First-principles data

At the revTPSS level, RbKS3 in Cmc21 shows a m$_{h}$* (harmonic average over directions) of 3.087 m_0.

According to CHGNet 0.3.0 (machine-learned potential), the (110) surface plane of iron nickel boride (FeNiB$_{2}$) in Amm2 (5.2 Å thick) has a surface energy σ of 1.2 J/m2.

At the PBE0@PBE level, the (110) surface plane of sinoite (Si$_{2}$N$_{2}$O) (4.7 Å thick) shows a calculated minimum direct energy gap of 5.812 eV.

Experiment gives Cu2ZnGeS4 (I-42m) a = 5.342, c = 10.513 Å (stannite, 300 K) and a density of 4.354 g/cm³ (stannite, 300 K, X-ray). According to DFT-PBEsol, stannite CZGeS in I-42m has a lattice parameter along the a axis of 5.266 Å, a cell parameter along the c axis of 10.56 Å, a mass density of 4.460 g/cm3, a mean nearest-neighbour distance of 2.273 Å and an average distance from Ge to its 4 nearest neighbors of 2.268 Å.

According to RPBE, the (110) surface plane of ordered Zr$_{0.5}$Ti$_{0.5}$S in P4mm (7.4 Å thick) (remark: doubtful: it includes the strain energy of another functional's geometry) has a surface energy σ of 0.3 J/m2.

At the DFT-PBEsol level, the (100) surface of CoAuSi2 in Pmn21 (5.3 Å film) (remark: doubtful: it includes the strain energy of another functional's geometry) shows a surface energy σ of 1.5 J/m2.

According to PET-OMat-S+D3(BJ) (machine-learned potential), yttrium scandium nitride (YSc$_{4}$N$_{5}$) in C2/m has an E$_{form}$ of -2.1 eV atom⁻¹.

According to PBE+D3, lautite (CuAsS) in Pnma has a DOS within ~0.4 eV of E$_{F}$ of 0.106 states/eV per atom.

According to DFT-PBEsol, ordered Sn$_{0.4}$Ge$_{0.6}$ in Cm has a DOS within ~0.4 eV of E$_{F}$ of 0.082 states/eV per atom.

At the DFT-PBE level, the (001) surface plane of rock-salt NiO (4.2 Å thick) (remark: not the ground state) shows a DOS spin polarization near E$_{F}$ of -21.05 % and a maximum site-projected spin moment of 1.406 μB.

At the DFT-PBE level, ordered Cd$_{0.5}$Zn$_{0.5}$S$_{0.125}$Te$_{0.875}$ in P1 shows a lattice parameter along the a axis of 4.454 Å, a lattice constant b of 9.942 Å and a cell parameter along the c axis of 11.86 Å.

According to DFT-PBE, Zn substituting for Ni (site 2 of 2) in magnesium nickel sulfide (MgNi$_{4}$S$_{8}$) in R$\bar{3}$m (1/8 substitution) has a substitution energy E$_{sub}$ of -0.5 eV.